First-principles data

At the rev-vdW-DF2 level, Ge₈S₂Se₅Te (Pm) ([100] axis strained uniaxially by +1%) shows a longest Te bond length in the first coordination shell of 2.789 Å and an avg. transverse strain εT of -0.310 %. According to PBE+D3(BJ), W3MoTe8 (Pm) (-1% uniaxial strain along [100]) has a longest Te bond length in the first coordination shell of 2.805 Å and an avg. transverse strain εT of 0.380 %. At the PBE+D3(BJ) level, Sb8Te3Se9 (Pm) (+0.5% uniaxial strain along [010]) shows a longest Te bond length in the first coordination shell of 2.961 Å and an avg. transverse strain εT of -0.160 %. According to PBEsol, SnTeO₄ (Cmmm) has a longest Te bond length in the first coordination shell of 2.179 Å. At the r²SCAN+D3(BJ) level, HfPtTe₄ (P2/m) (at a pressure of 1 GPa) shows a longest Te bond length in the first coordination shell of 2.873 Å and a ΔV/V0 of -3.415 %. According to PBE+D3(BJ), BiSbSeTe₂ (C2/m) (+1.5% isotropic strain within the (100) plane) has a longest Te bond length in the first coordination shell of 3.082 Å and a (100) out-of-plane strain of -1.650 %. According to PBE, Cd₄SSeTe₂ (Pm) ([010] axis strained uniaxially by +1%) has a longest Te bond length in the first coordination shell of 2.860 Å and an avg. transverse strain εT of -0.332 %. At the LDA level, ordered Sb₂Se₀.₅Te₂.₅ (C2/m) ([100] axis strained uniaxially by -0.5%) shows a longest Te bond length in the first coordination shell of 3.097 Å and an avg. transverse strain εT of 0.134 %. According to rev-vdW-DF2, Ge₄SSeTe₂ (Pm) (-2% isotropic strain within the (001) plane) has a longest Te bond length in the first coordination shell of 2.860 Å and a (001) out-of-plane strain of 1.038 %. At the r²SCAN level, Hf₂Sn₂S₇Te (Cm) (at a pressure of 4 GPa) shows a longest Te bond length in the first coordination shell of 2.902 Å and a ΔV/V0 of -7.698 %. According to PBE+D3(BJ), ordered W₀.₅Mo₀.₅Te₂ (Cm) (at a pressure of 2 GPa) has a longest Te bond length in the first coordination shell of 2.715 Å and a ΔV/V0 of -3.730 %. According to PBE, ordered ZnSe₀.₇₅Te₀.₂₅ (Cm) ([010] axis strained uniaxially by +1%) has a longest Te bond length in the first coordination shell of 2.652 Å and an avg. transverse strain εT of -0.284 %. At the rev-vdW-DF2 level, TiSiTe₂ (Pmm2) shows a longest Te bond length in the first coordination shell of 3.055 Å. According to rev-vdW-DF2, Zr2S3Te (Pmn21) (-3% biaxial strain in the (010) plane) has a longest Te bond length in the first coordination shell of 2.959 Å and a (010) out-of-plane strain of 1.941 %. At the r²SCAN level, Ge8S3Se2Te3 (C2/m) (at 3 GPa) shows a longest Te bond length in the first coordination shell of 2.933 Å and a ΔV/V0 of -7.745 %. According to r²SCAN+D3(BJ), W2V2S5Te3 (Cm) (-2.4% biaxial strain in the (100) plane) has a longest Te bond length in the first coordination shell of 2.724 Å and a (100) out-of-plane strain of 1.557 %.